| Compound | Case | Theory | Lowest optical phonon at the zone centre (negative if imaginary) [cm⁻¹] |
|---|---|---|---|
| MgCl2 | sheet | DFT-PBEsol | 154.6 |